cubic VC (Fm-3m, no. 225), O trapped at a vacancy of V, O next to 5 V, host C displaced off the lattice sites by r2SCAN (remark: run without spin, though r2SCAN would give the crystal moments) -> minimum O-V distance 2.06 Å, O offset from the closest perfect-lattice C position (a vacancy) 0.13 Å, distance from O to the nearest V vacancy 2.2 Å